Calculated properties

Calculations on the reaction SiH4* → SiH3* + H* on Si-terminated tetragonal MoSi2(112) precovered with 16.9 F per nm² (1.24 nm² cell) with optB88-vdW//rev-vdW-DF2 (remark: the same calculation in rev-vdW-DF2 missed its lab check on clean surfaces' barriers; the layer has a lower arrangement that the search missed; the surface itself rearranges; the layer rearranges into a higher form than its reference, and a lower one may exist; may include a further rebuilding of the surface) yield an Ea,app (from the gas-phase reactant) of 1.41 eV and a transition-state energy relative to that on the clean surface, both referenced to the gas phase of 1.13 eV.